Computed values

Q: What does PBEsol on HSE06 geometries give for interstitial Rh in wurtzite GaN in P63mc (charge +2, spin 1/2, about Cs symmetry, nucleus: Ga with 4 N at 1.92 to 1.96 Å, 3.88 Å from the atom with the most spin) (remark: the isotropic part lacks core polarization)?
A: The ⁶⁹Ga isotropic hyperfine coupling is 48.6 MHz and the axial hyperfine coupling constant b of ⁶⁹Ga (with A∥ = a + 2b) is 4.80 MHz.

Task: estimate the r2SCAN on HSE06 geometries result for Li on Ga's site next to Sn on Ga's site in β-Ga2O3 in C2/m (charge 0, spin 1/2, on the Ga site with 6 O at a mean 2.00 Å and the Ga site with 6 O at a mean 2.00 Å, about C1 symmetry, nucleus: Ga with 4 O at 1.80 to 1.88 Å, 3.31 Å from the atom with the most spin) (remark: the isotropic part lacks core polarization; in a test radical the isotropic part was over 25% off the all-electron value).
Answer: ⁶⁹Ga isotropic hyperfine coupling -14.3 MHz and axial hyperfine coupling constant b of ⁶⁹Ga (with A∥ = a + 2b) 0.55 MHz

Task: estimate the hybrid DFT (HSE06) result for the complex formed by silicon at the arsenic position and a gallium-on-arsenic antisite defect in zinc-blende GaAs (charge 0, spin 1/2, about C1 symmetry, nucleus: Ga with 3 As at 2.42 to 2.49 Å and 1 Ga at 2.50 Å, 2.5 Å from the atom with the most spin) (remark: sensitive to the k-mesh; the isotropic part lacks core polarization).
Answer: ⁶⁹Ga isotropic hyperfine coupling 169 MHz and axial hyperfine coupling constant b of ⁶⁹Ga (with A∥ = a + 2b) 33.1 MHz

Q: What does DD-PBE0 on HSE06 geometries give for chromium at the gallium position in zinc-blende GaP in F-43m (charge -2, spin 5/2, about Td symmetry, nucleus: Ga with 4 P at 2.35 to 2.36 Å, 7.72 Å from the atom with the most spin, mean of 12 alike) (remark: the isotropic part lacks core polarization)?
A: The ⁶⁹Ga isotropic hyperfine coupling is 3.49 MHz and the axial hyperfine coupling constant b of ⁶⁹Ga (with A∥ = a + 2b) is 0.12 MHz.